DFT results

Crystal  Symmetry  Case  Functional  Frequency at 50% cumulative lattice thermal conductivity for 100 nm grains [1/cm]  Frequency at 90% cumulative lattice thermal conductivity for 100 nm grains [1/cm]
AgInW2O8  P2/c  at 300 K  r2SCAN  63  310
lithium iron oxide (LiFeO2)  Pna21, #33  600 K  r2SCAN+U  90  200
Mg2ZrO4  C2/m  at 600 K  r2SCAN  104  386
barium strontium aluminum oxide (BaSrAl4O8)  Imm2, #44  300 K  r2SCAN  112  426
nickel palladium titanium oxide (Ni2PdTiO6)  R3, #146  600 K  r2SCAN+U  101  216
KZn2(BO3)Cl2  R32, #155  300 K  r2SCAN  55  166
Cu2GaBSe4  I-4  at 600 K  r2SCAN  46  91
SrZr(PO4)2  P-1, #2  300 K  r2SCAN  64  314
magnesium oxide (MgO)  Ibam, #72  300 K  r2SCAN  175  344
AgWSbO6  P-31c, #163  600 K  r2SCAN  61  275
CsBiNb2O7  Pmc21  at 300 K  r2SCAN  54  487
calcium yttrium sulfide (CaY2S4)  Fd-3m, #227  600 K  r2SCAN+rVV10  51  161
titanium chloride (TiCl3)  C2/c, #15  600 K  r2SCAN+U+rVV10  56  145
magnesium zinc sulfide (MgZnS2)  P-4m2, #115  300 K  r2SCAN  84  158
Sr2CuZnO2Se2  P3m1  at 300 K  r2SCAN  66  134
Ni3PdO6  R3  at 600 K  r2SCAN+U  113  210
chromium vanadium sulfide (CrV2S6)  P2/c, #13  300 K  r2SCAN+rVV10  54  121
CuU3O10  P-1  at 600 K  r2SCAN  53  418
lutetium scandium oxide (LuScO3)  P63cm, #185  600 K  r2SCAN  75  246
indium aluminum oxide (InAlO3)  R-3, #148  600 K  r2SCAN  95  361
nickel cobalt gallium oxide (NiCoGaO4)  P4122, #91  600 K  r2SCAN+U  105  212
Al(SO4)F  C2/c, #15  600 K  r2SCAN  146  469
In(SeO3)F  P-1, #2  300 K  r2SCAN  58  203
Ca4MgTe5  R-3m  at 300 K  r2SCAN+rVV10  63  103